Computed values

In6GaP5As2 (Cm), neutral arsenic on the phosphorus site (As_P) (site 4 of 5), 42-atom cell / HSE06 / computed widest gap near the Fermi level: 0.708 eV / computed gap between filled and empty levels: 0.708 eV
ordered Cd0.25Zn0.75Se0.5Te0.5 (P3m1), cadmium-site aluminum (Al_Cd), 1 in 4 / HSE06 / computed widest gap near the Fermi level: 1.143 eV / computed gap between filled and empty levels: 0.000 eV
Y6Ni6Al2Ga (Immm) / r²SCAN / volume: 18.6 Å³/atom
Li6S2Se (I4/mmm) / PET-OMat-S (machine-learned potential) / elastic constant C44: 29.43 GPa / Poisson's ratio (Hill average): 0.192 / longitudinal speed of sound in a polycrystal: 6.062 km/s / transverse speed of sound in a polycrystal: 3.742 km/s / elastic Debye temperature: 485.1 K